Calculated properties

| compound | space group | case | theory | remark | result |
|---|---|---|---|---|---|
| Cl atom loss from gaseous NbCl4 to form NbCl3 | - | - | PBE0-D3(BJ)//ωB97X-D3(BJ) | not checked against measurements | BDE at 0 K 4.12 eV |
| vacuum-separated HfO2 (111) slab containing 2 cation planes and constructed from the non-centrosymmetric orthorhombic structure (space group Pca2_1) | - | bare slab, polar direction along c | r2SCAN+rVV10 | not checked against measurements | mean cation q_Bader (cation layer 1 from the +P face) 2.64 e; mean cation q_Bader (cation layer 2 from the +P face) 2.64 e |
| amorphous In-Ga-Zn oxide (In:Ga:Zn = 1:3:2) | - | O atom (of those within 4 Å) whose 1s level changes most at an O vacancy (charge +2) | LAK on r2SCAN geometries | such values missed their lab check; a learned potential made the glass; some sites include a lasting rearrangement of the glass | mean absolute ¹⁷O NQCC (C_Q) for the 3 sites with a first coordination shell of 1 In and 2 Ga 4.95 MHz; size of the quadrupole coupling C_Q of ¹⁷O (mean over the 3 sites where it's bonded to 1 In, 2 Ga and 1 Zn) 2.21 MHz |
| NiSi2 | - | B-steps, running along a close-packed direction with triangular microfacets, on the (111) surface, fluorite structure, unreconstructed, terrace ending in a whole Si-Ni-Si layer, one layer high, from the vicinal (221) surface with terraces 11.0 Å wide, second lowest-energy edge termination in PBEsol at midway chemical potentials, whose least coordinated atom is Ni with 4 neighbours, with 1 fewer Si atom per period than the crystal and its terraces would have | GGA-PBEsol | the same calculation in r2SCAN+rVV10 missed its lab check | step formation energy per period at chemical potentials midway between the elemental limits 885 meV; step energy per unit length at chemical potentials midway between the pure-element limits 232.0 meV/Å; step formation energy per period in the Ni-rich limit (μ_Ni of pure Ni) 547 meV; step formation energy per period in the Si-rich limit (μ_Si of pure Si) 1223 meV |
| RuAl (CsCl prototype) with Al replaced by Ru at the asymmetric Σ27 (1 -4 1)//(-11 -4 5) 35.4° grain boundary | - | lowest-energy candidate structure, antisites per unit area: 7.06 nm⁻² | GGA-PBEsol | not checked against measurements | average ΔE_seg per antisite with respect to substitution in bulk RuAl (negative values favor segregation) -0.81 eV |
| substrate-free Hf0.5Zr0.5O2 film 2 cation layers thick, cut parallel to the (-111) plane of the monoclinic P21/c crystal | - | alternating planes of hafnium and zirconium, uptake of 4 H2O per 44 Å² cell on each face | PBEsol on r2SCAN+rVV10 geometries | the same calculation in r2SCAN+rVV10 missed its lab check | specific surface energy (mean of both faces, relative to the crystal and free H2O at 0 K) -0.50 J/m²; binding energy per adsorbed H2O relative to the pristine film (negative for favorable binding) -1.099 eV |
| antiparallel bilayer of BN in Ab Ba stacking | - | stacking sequence read from the bottom up, capital letters denote anions | HSE06 on r2SCAN+rVV10 geometries | not checked against measurements | valence band maximum with respect to the top-side vacuum level, at 0.95 of the Γ→K distance -6.605 eV; layer 1 character of the valence-band maximum (bottom layer = 1) 50 %; layer 2 character of the valence-band maximum (bottom layer = 1) 50 % |
| an isolated pair of neutral I and Ir atoms | - | lowest electronic state found, head-on collision, by centre-of-mass energy | scalar-relativistic CCSD(T) | not checked against measurements; lacks spin-orbit coupling, which matters here | minimum approach distance at an energy of 1 eV 1.966 angstrom; minimum approach distance at an energy of 3 eV 1.889 angstrom; minimum approach distance at an energy of 10 eV 1.732 angstrom; minimum approach distance at an energy of 30 eV 1.531 angstrom; minimum approach distance at an energy of 100 eV 1.273 angstrom |
| gaseous acetylacetone (enol) (Hacac) | - | C atom (bonded to O and 2 C; C-O 1.25 Å, C-C 1.43 to 1.50 Å), free molecule | HSE06 ΔSCF on r2SCAN+rVV10 geometries | - | C 1s ionization potential (IP, relative to vacuum, aligned to one experimental line) 293.08 eV; C 1s BE shift from C with 4 bonded H neighbors in CH4 vapor 2.24 eV |
| fcc Rh Σ9 (221)[1-10] symmetrical tilt grain boundary with Cl impurity | - | 1 solute atom per 0.87 nm² | r²SCAN | only its sign was checked against measurements; the host has moments that may be an artifact | Rice-Wang embrittlement energy per solute atom, signed negative for embrittlers and positive for cohesion enhancers, solute at its lowest-energy site on either fracture surface -3.90 eV; ΔW_sep per unit area with the solute on its preferred fracture surface, at the most stable site -0.72 J/m² |
| gas-phase ion-pair formation e⁻ + CHF2CF2CH2F → CH2FCF2⁻ (as loosely held pieces) + CHF2⁺ + e⁻ | - | parent molecule: 1,1,2,2,3-pentafluoropropane | ωB97M-V//ωB97X-D3(BJ) | not checked against measurements | Eth (thermochemical, 0 K) 10.37 eV |
| rupture of the Si–O bond of Si(NH2)(OH)2-OSiH3 (a model cluster for silicon oxynitride) by a water molecule with the aid of H3PO4 in aqueous solution | - | 3 additional explicit water molecules, 1 M etchant, associative mechanism | ωB97M-V/SMD//B3LYP-D4 | this method missed its lab check | Gibbs energy ΔG of the post-reactive complex relative to the reactants at infinite separation (25 °C) 23.4 kJ mol⁻¹ |
| gas-phase silylation Cu(iPr-amd) + Si2H6 → Cu(SiH3) + SiH3N(C(CH3)(NCH(CH3)2))(CH(CH3)2) | - | iPr-amd: N,N'-diisopropylacetamidinate | ωB97M-V//ωB97X-D3(BJ) | not checked against measurements | enthalpy of reaction at 298 K -54.7 kJ mol⁻¹; reaction free energy ΔG at 100 °C and 1 bar -52.2 kJ mol⁻¹; reaction free energy ΔG at 200 °C and 1 bar -51.6 kJ mol⁻¹; reaction free energy ΔG at 300 °C and 1 bar -50.9 kJ mol⁻¹; reaction free energy ΔG at 400 °C and 1 bar -50.2 kJ mol⁻¹ |
| anion-doped polar o-Hf0.5Zr0.5O2 with 9.38% of the anion sites occupied by N and 4.69% of the O sites vacant as charge compensation | - | zero external stress, random alloy modelled by one Hf16Zr16O55N6 SQS | r²SCAN | a more distorted form of the stress-free polar phase is lower | orientationally averaged static dielectric constant, clamped cell 25.2; static dielectric constant for E ∥ a (long axis), clamped cell 22.4; b-axis static k value at fixed strain 26.0; εc at fixed strain (static, polar axis) 27.1 |
| aqueous cleavage of the Si-Si bond of SiH3-SiH3 (a cluster model of silicon) by water (helped by ethylenediamine) | - | 3 additional explicit water molecules, 1 M etchant, associative mechanism | ωB97M-V/SMD//B3LYP-D4 | this method missed its lab check | ΔG(TS4) vs. separated reactants (2 H transfers, 25 °C) 68.8 kJ mol⁻¹; Gibbs energy ΔG of the post-reactive complex relative to the reactants at infinite separation (25 °C) -58.6 kJ mol⁻¹ |
| Mo | Im-3m | In impurity on the (110) surface, unreconstructed vicinal (5 4 -1) surface, steps along [1-11], terrace width 11.5 Å, one In per 8.1 Å of step length, In adatom at a terrace site | GGA-PBEsol | - | Δz above the unrelaxed top layer of the terrace 2.19 angstrom; shortest In-Mo interatomic distance 2.78 angstrom |